Crystal & Space group & Case & Method & Remark & Result \\
\hline
Zn$_2$SnO$_4$ (dizinc stannate) & Pbam & - & SevenNet-l3i5 (machine-learned potential) & - & atomic volume 12.1 Å3/atom \\
delta′-dititanium nitride & I4$_1$/amd & (001) slab, 4.4-Å-thick slab & DFT (PBE) & - & surface energy γ 1.71 J/m² \\
cubic nickel diarsenide & - & V$_{Ni}^{0}$ defect, 24-atom supercell & DFT (PBE) & - & N(E) within ~0.4 eV of E$_F$ 0.431 states/eV per atom \\
thenardite (Na2SO4) & Fddd & (001) surface, 15.4 Å film & HSE06@PBE & - & calculated minimum direct energy gap 6.668 eV \\
CrFeSeTe & P3m1 & (11-20) surface, 3.9 Å film & DFT (PBEsol) & - & mean nearest-neighbour distance 2.426 Å; film thickness measured between the outermost atomic centers 2.851 Å; minimum interatomic distance 2.359 Å \\
NaZnSb (sodium zinc antimonide) & P4/nmm & - & DFT (PBEsol) & - & N(E) within ~0.2 eV of E$_F$ 0.109 states/eV per atom \\
In2TeP & R-3m & Se substituting for P, 1 in 7 & r2SCAN meta-GGA & - & N(E) within ~0.4 eV of E$_F$ 0.226 states/eV per atom \\
CsCrCl3 & C2/m & - & DFT (PBEsol) & not the ground state & net magnetic moment μ 0.80 μ_B/atom \\